formula & system & functional & result \\
\hline
the second intermediate in the aqueous cleavage of the Si-Ge bond of SiH2(GeH3)-GeH3 (a cluster model of SiGe) by OH⁻ & 4 further explicit waters, etchant at 1 mol/L, associative path; at this point: with the bond broken and a new group on the center & B3LYP-D4/C-PCM & Si-Ge bond distance (bond to the leaving group) 4.239 Å; d(Si–O) of the new bond 1.664 Å; angle between the newly formed bond and the leaving-group bond 45 degrees \\
the second transition state in the aqueous oxidation of the Si-Ge bond of Si(OH)-Ge at a corner of a ten-atom cage cut from silicon and capped with H, as on a (111) face, with Si elsewhere (a cluster model of SiGe) by peracetic acid & 3 further explicit waters, etchant at 1 mol/L, multistep oxidation; at this point: Ge-O forms, Si-Ge breaks and O-O breaks & B3LYP-D4/C-PCM & Si-Ge bond distance (bond to the leaving group) 2.493 Å; abs(ν_imag) 352 cm-1 \\
second intermediate in the aqueous cleavage of the Si-Ge bond of Si(OH)2-Ge on an edge of a ten-atom cage cut from silicon and capped with H, as on a (100) face, with Si elsewhere (a cluster model of SiGe) by water & 3 further explicit waters, in pure water, associative path; at this point: with the bond broken and a new group on the center & B3LYP-D4/C-PCM & Si-Ge bond distance (bond to the leaving group) 4.170 Å \\
third transition state in the aqueous cleavage of the Si-Ge bond of Si(GeH3)3-GeH3 (a cluster model of SiGe) by F⁻ with NH4⁺ & 3 further explicit waters, etchant at 1 mol/L, its parts already together, associative path; at this point: 2 H transfers & B3LYP-D4/C-PCM & Si-Ge bond distance (bond to the leaving group) 5.089 Å; abs(ν_imag) 1370 cm-1 \\